β-Ga2O3 (C2/m) with Si on 8.33% of the Ga sites (3.2×10²¹ cm⁻³) (periodic array of neutral dopants, site beside 4 O, at the undoped r2SCAN lattice, no spin-orbit coupling) was studied in TASK on r²SCAN geometries (remark: not checked against measurements), where its calculated Eg (undoped host) equals 4.060 eV.
GaV₂C [P6₃/mmc] (r²SCAN geometry) was studied in r²SCAN+SOC, where its ballistic conductance per unit area across the (0001) plane equals 0.429 ×10¹⁵ S/m², its ballistic conductance per unit area across the (10-10) plane equals 0.697 ×10¹⁵ S/m², its ballistic conductance per unit area across the (11-20) plane equals 0.694 ×10¹⁵ S/m² and its ballistic conductance per unit area across the (10-11) plane equals 0.695 ×10¹⁵ S/m².